DFT results

r2SCAN + Landauer transport run on Mo-doped Σ5 (210)[001] symmetric tilt grain boundary in bcc W, sitting substitutionally on W positions, solute excess counted as 1.11 solute atoms per nm² (remark: this method missed its lab check on pure metals' clean boundaries; may not be converged) finished: excess specific resistance relative to the clean boundary = 0 fΩ m², AR = 1.42 fΩ m², average reflection probability R = 54.7 %, specific Landauer conductance (per unit area) = 0.3857 ×10¹⁵ S/m²